{"formula": "bare monoclinic ZrO2(-111)", "case": "surface Zr atom (bonded to 6 O, and to N of the adsorbate; 0.8 Å below the adsorbate-free surface's top heavy atom) beside the adsorbed product of the step SiMe3(NMe2) → SiMe3* + NMe2*, coverage 0.75 per nm²", "xc": "HSE06 ΔSCF on r²SCAN+rVV10 geometries", "remark": "its lab check passed, but had no case like this; the product may have lower forms; less sure for a transition metal in a compound", "Zr 3d5/2 binding energy shift relative to the substrate peak [eV]": 0.21}